formula	space group	case	method	remark	result
tetragonal AgGaGeS₄ (AGGS)	I4̄	Mg_{Ga} defect	HSE06 hybrid DFT	further charges may be stable	donor level (0/+) above Ev 0.09 eV; donor level (0/+) below Ec 2.98 eV; acceptor level (−/0) above Ev 0.36 eV; acceptor level (−/0) below Ec 2.71 eV
triclinic C₂₀H₄₄Li₂N₄	P1̄	O_{N} defect, 2i position, fractional coordinates 0.11, 0.59, 0.21	r²SCAN+rVV10 with HSE06 band edges	-	zero-phonon line for hole capture in charge state -1 2.76 eV; E_rel (h⁺ capture at q = -1) 1.24 eV; avg. phonon energy (h⁺ capture at q = -1) 87 meV; classical hole capture barrier (q = -1) 0.46 eV; emission maximum assuming radiative hole capture by a center of charge -1 1.52 eV; full width at half maximum of the emission band at 300 K for hole capture at charge -1 0.80 eV
hexagonal gallium nitride	-	Cd_{Ga}–S_{N} pair	HSE06 hybrid DFT	-	association energy ((Cd_{Ga}–S_{N})⁺ from Cd_{Ga}⁰ + S_{N}⁺, energy cost of separating the pair) 0.15 eV; association energy ((Cd_{Ga}–S_{N})⁰ from Cd_{Ga}⁻ + S_{N}⁺, energy cost of separating the pair) 0.57 eV
monoclinic Ni₅O₄(AsO₄)₂(0 0 1)	C2/m	terminated by 3 O, with 3 Ni beneath	r2SCAN meta-GGA	-	electron work function 7.27 eV
L10 iron platinum(1 0 1)	-	FePt-terminated, with FePt beneath	r2SCAN meta-GGA	-	average surface stress (fxx + fyy)/2 (positive in tension) 3.2 N/m
InGaAs (In fraction 0.378)	F4̄3m	randomly substituted solid solution	HSE06 hybrid DFT	-	calculated band gap in the presence of spin-orbit coupling 0.83 eV; calculated band gap bowing parameter 0.58 eV
monoclinic zirconium titanium oxide (Zr₅Ti₇O₂₄)	Pc	v_{O} defect, site at 0.06 0.34 0.33, multiplicity 2, Wyckoff letter a	r²SCAN with HSE06 band edges	further charges may be stable	full width at half maximum of the emission band at 300 K for hole capture at charge +1 0.63 eV
Ga4SiO8	C2/m	O vacancy, site 4i at 0.35 0 0.54	r²SCAN with HSE06 band edges	further charges may be stable	full width at half maximum of the emission band at 300 K for hole capture at charge 0 0.66 eV
X1-yttrium orthosilicate	-	Siᵢ defect	HSE06 hybrid DFT	-	transition level (2+/4+) above Ev 3.31 eV; transition level (2+/4+) below Ec 3.21 eV; transition level (2−/2+) above Ev 4.90 eV; transition level (2−/2+) below Ec 1.61 eV; triple acceptor level (3−/2−) above Ev 5.91 eV; triple acceptor level (3−/2−) below Ec 0.61 eV
orthorhombic Cu₂SiSeS₂	Imm2	v_{Se} defect, Δμ at the growth limit of lowest defect ΔHf	r²SCAN with HSE06 band edges	further charges may be stable	formation energy (EF = Eg/2) 2.36 eV
FeSi2	Cmce	Sb on Si's site, site 16g at 0.13 0.23 0.45, in the growth that favours it most	r²SCAN with HSE06 band edges	further charges may be stable	formation energy E_f of the defect with charge +1 for a Fermi level at the top of the valence band 1.60 eV; formation energy E_f of the defect with charge 0 for a Fermi level at the top of the valence band 2.96 eV
bytízite (Cu₃SbSe₃)	-	Sbᵢ defect, Δμ at the growth limit of lowest defect ΔHf	r²SCAN with HSE06 band edges	further charges may be stable	formation energy E_f of the defect with charge +3 for a Fermi level at the top of the valence band 1.07 eV; formation energy E_f of the defect with charge +2 for a Fermi level at the top of the valence band 1.31 eV; formation energy E_f of the defect with charge +1 for a Fermi level at the top of the valence band 1.53 eV; formation energy E_f of the defect with charge 0 for a Fermi level at the top of the valence band 2.11 eV; formation energy E_f of the defect with charge -1 for a Fermi level at the top of the valence band 2.79 eV